Calculated properties

| Formula | Theory | Remark | Result |
|---|---|---|---|
| CH3NCH2 adsorbed on Al-terminated D023-ZrAl3(110) | rev-vdW-DF2 | this method missed its lab check | surface binding energy of the adsorbate, E_b (negative if bound) -1.59 eV; formation energy referenced to gas-phase CH4, NH3 and H2 1.51 eV |
| gas-phase dissociation Si(NMe2)(OMe)⁺ → Si(OMe) + NMe2⁺ (rearranged) | ωB97M-V//ωB97X-D3(BJ) | not checked against measurements | dissociation energy (T = 0 K) 1.64 eV |